Simulation summary

cyclodecasulfur (S) by BSE on r²SCAN → S K-edge XLD 0.63 Mb, E_CBM − E_peak for the first S K-edge XANES peak (BSE) 2.0 eV
SiSF₈ in R3, No. 146 by BSE on r²SCAN → S K-edge XLD 2.11 Mb, E_CBM − E_peak for the first S K-edge XANES peak (BSE) 8.4 eV
(SF3)(BF4) in R3m by BSE on r²SCAN → S K-edge XLD 2.15 Mb, E_CBM − E_peak for the first S K-edge XANES peak (BSE) 7.7 eV
Ag2HgSiSe3S in Cm by BSE on r²SCAN → S K-edge XLD 0.30 Mb, E_CBM − E_peak for the first S K-edge XANES peak (BSE) -1.9 eV